Calculated properties

Vacancy-mediated migration of rhenium in AlIr (Pm-3m, no. 221) (substitutional on the Ir site, paired with V_Ir) was studied in r2SCAN, where its QTAIM charge of Re in the ground-state configuration equals -2.42 e, its μ(Re) in the lowest-energy state equals 0 Bohr magnetons, its ground-state relaxation volume equals -5.2 Å3, its minimum Re-Al distance in the ground state equals 2.56 Å and its minimum Re-Ir distance in the ground state equals 3.03 Å.